- Cd1 La2 O2 P1 Sb1 Zn1 (I2_12_12_1, No. 24): HSE06 (remark: doubtful: it includes the strain energy of another functional's geometry) energy of mixing from La2CdZnSb2O2 and La2CdZnP2O2 in the P-4m2 structure 18.76 meV/atom